Computed values

Zn9Fe3N8 [P-1] was studied in DFT (r2SCAN), where its theoretical band gap equals 0.0 eV.
Within DFT (r2SCAN), V7LiAs8 [C2/m] is found to have a compression modulus of 99 GPa.